Simulation summary

| crystal | symmetry | case | method | result |
|---|---|---|---|---|
| α-oxygen | - | under 4.5 GPa pressure | HSE06+D3 | maximum distance from O to its first-shell neighbors 1.207 Å; ΔV/V_0 -29.69 % |
| CaMgO10Ti4 | Amm2, #38 | -1% strain applied along the [001] axis | HSE06 hybrid DFT | maximum distance from O to its first-shell neighbors 2.130 Å |
| C4H6O2S2 | P-1, #2 | - | HSE06+D3 | maximum distance from O to its first-shell neighbors 1.230 Å |
| CCuNO | P21/m, #11 | -1.5% isotropic strain within the (001) plane | HSE06+D3 | maximum distance from O to its first-shell neighbors 1.179 Å; ε_⊥ (normal to the (001) plane) 1.692 % |